Calculated properties

## hexagonal boron nitride, Mg(B)-H(i) associate, at the measured lattice, charge +1, spin 1/2, about C1 symmetry, nucleus: B with 3 N at 1.44 Å, 1.44 Å from the atom with the most spin
HSE06 results
remark: in a test radical the isotropic part was over 25% off the all-electron value
isotropic hyperfine parameter a for ¹¹B: -18.0 MHz
dipolar hyperfine coupling T of ¹¹B (A∥ = a_iso + 2T): 3.30 MHz